Calculated properties

## cubic CsO4Cl in F-43m, (110) surface, 5.7 Å film
PET-OMat-S (machine-learned potential) results
remark: doubtful: the cells may differ in a second way, such as a distortion that only some of them made, so their differences needn't come from the stated change
surface energy: 0.11 J/m2

## Zr2CS MAX phase (11-20) surface, thickness t = 3.4 Å
DFT (PBE) results
surface energy: 1.73 J/m2

## Hf2TiC3 (10-10) surface in P-3m1, thickness t = 5.6 Å
DFT (PBE) results
surface energy: 3.72 J/m2

## L10 NiCu (110) surface, thickness t = 10.3 Å
r2SCAN meta-GGA results
surface energy: 2.22 J/m2

## TiMoCo2Si2 (010) surface in Pmc21, thickness t = 20.6 Å
DFT (PBEsol) results
surface energy: 3.15 J/m2

## zincblende CdTe (110) surface, thickness t = 6.9 Å
PET-OMAD-S (machine-learned potential) results
surface energy: 0.28 J/m2

## antifluorite Na2Te (110) surface, thickness t = 10.2 Å
DFT (PBEsol) results
surface energy: 0.29 J/m2

## WMo6 (001) surface in C2/m, thickness t = 15.7 Å
EAM (force field) results
surface energy: 2.59 J/m2

## SnSiO4 in P-421m, (100) surface, 4.5 Å film
rigid-ion Morse (force field) results
surface energy: 1.30 J/m2

## Co3Al4 (001) surface in C2/m, thickness t = 9.0 Å
DFT (PBE) results
remark: doubtful: it includes the strain energy of another functional's geometry
surface energy: 1.79 J/m2

## SiO2 (100) surface in Pna21, thickness t = 5.1 Å
rigid-ion Morse (force field) results
remark: doubtful
surface energy: 1.42 J/m2
observed: SiO2 (amorphous, fused silica): mean surface energy = 0.3 J/m² (approximate, solid-vapour)

## MnP-type FeP in Pnma, (100) surface, 10.2 Å film
DFT (PBEsol) results
remark: not the ground state
surface energy: 2.95 J/m2